DFT results

## the reaction Si3H8* → SiH3SiH2SiH2* + H* on Si-terminated tetragonal WSi2(112) precovered with 18.5 W per nm², 1.24 nm² cell
optB88-vdW//rev-vdW-DF2 results
remark: the same calculation in rev-vdW-DF2 missed its lab check on clean surfaces' barriers; an adsorbate has partly split; an adsorbed state may be short-lived; the layer is metastable; no saddle, as the path falls straight to the products; a reactant or product has no intact minimum; further bonds break past the saddle
proposed-path peak energy vs. separately adsorbed products: 0.20 eV